DFT results

[r²SCAN] Pd2Sr3O5 (Immm): modulus of rigidity (G) = 62 GPa, modulus of elasticity in tension = 157 GPa
[r²SCAN] Rh2O3 (R-3c), no spin: modulus of rigidity (G) = 112 GPa, modulus of elasticity in tension = 293 GPa
[r²SCAN+rVV10] Rb6SBr4 (R-3c): modulus of rigidity (G) = 6 GPa, modulus of elasticity in tension = 16 GPa
[r²SCAN+rVV10] Zn3Rb2SiAs4 (Ibam): modulus of rigidity (G) = 22 GPa, modulus of elasticity in tension = 55 GPa
[r²SCAN+D4] ScGeTe4 (Cmc21): modulus of rigidity (G) = 14 GPa, modulus of elasticity in tension = 35 GPa
[r²SCAN] Ti6O2N3 (C2/m): modulus of rigidity (G) = 124 GPa, modulus of elasticity in tension = 316 GPa
[r²SCAN+rVV10] SiTe (R3m): modulus of rigidity (G) = 39 GPa, modulus of elasticity in tension = 91 GPa
[r²SCAN] Ni3Cu2Li5O10 (P-1): modulus of rigidity (G) = 80 GPa, modulus of elasticity in tension = 201 GPa